| formula | system | method | quadrupole coupling eQVzz/h of ⁷³Ge [MHz] | net spin on the atom (in its Voronoi cell) [electrons] |
|---|---|---|---|---|
| tetragonal GeO2 | gold at the germanium position (Au_Ge), charge -1, spin 1, about D2h symmetry, nucleus: Ge with 6 O at 1.84 to 1.91 Å, 3.44 Å from the atom with the most spin, mean of 4 alike | DD-PBE0 on HSE06 geometries | 11.1 | 0.002 |